Formula  Symmetry  Functional  Result
GeHfPd5  P4/mmm  r²SCAN  elastic constant (C11) 244 GPa; elastic constant (C12) 151 GPa; elastic constant (C13) 136 GPa; elastic constant (C33) 256 GPa; elastic constant (C44) 76.0 GPa; elastic constant (C66) 86.5 GPa
Ba2In3Bi2  C2/m  r2SCAN+rVV10  elastic constant (C46) -1.6 GPa
Al3Ba2Ir2  C2/m  r²SCAN  elastic constant (C44) 70.5 GPa; elastic constant (C55) 27.8 GPa; elastic constant (C66) 24.4 GPa; elastic constant (C15) -7.3 GPa; elastic constant (C25) 8.1 GPa; elastic constant (C35) 20.7 GPa
FLaMoO4  P2_1/c  r²SCAN  elastic constant (C46) 3.4 GPa